Simulation summary

When Na₂Tl₃InBr₆ (C2/m, monoclinic) is calculated with r2SCAN+rVV10, the electrons per atom (filled shells, Br 4p) is 5.5 and the band centre from the valence band top (filled shells, Br 4p) is -2.68 eV.